Within HSE06, CaYPdAg (space group F-43m, No. 216) is found to have a bulk modulus of 61 GPa.
Ca2V2O7 (space group C2/m) was studied in PBEsol, where its bulk modulus equals 77 GPa.